formula	space group	case	method	remark	result
TiMnFePt	F-43m	-	PBEsol	-	mean atomic volume 13 Å3/atom
PbSnCuSe3	P21/m	on the lattice of BaSnCuSe3	LDA	-	electronic density of states near the Fermi level (within about 0.4 eV) 0.443 states/eV per atom
ZnBi₂Se₄	R3m	-	r²SCAN+D3(BJ)	-	theoretical direct gap Eg,dir 0.875 eV
Mn₂Zn₅Ga	Pbam	-	HSE06	-	electronic density of states near the Fermi level (within about 0.4 eV) 0.348 states/eV per atom; spin polarization ratio near the Fermi energy -28.76 %; highest spin magnetic moment among all atomic sites 4.141 Bohr magnetons
Ca₃Sc₂O₆	I4/mmm	-	LAK	doubtful: it includes the strain energy of another functional's geometry	ΔHf -3.4 eV per atom
Ir₅Al₆	Immm	-	TM	-	ΔHf -0.8 eV per atom
Mg2MnCl6	C2/m	spins alternating (010) planes	rev-vdW-DF2	-	net spin moment 0.0 μB/atom
Ti₆MoFe	I4/mmm	uniaxial strain ε = +0.75% along [001]	r2SCAN	-	avg. transverse strain εT -0.195 %
MnRhCoAl	F-43m	-	HSE06	-	net spin moment 1.2 μB/atom
C7H8N4Te	P21	at 3 GPa	SCAN	-	me* 3.02 mₑ
C₂H₆N₄Se₂	P2₁/c	-	r²SCAN+D3(BJ)	-	mean atomic volume 11 Å3/atom
CaHfN₂	Imma	ordered C2/m structure	LDA	doubtful: it includes the strain energy of another functional's geometry	energy difference ΔE with respect to the R-3m ordered configuration 149.2 meV/atom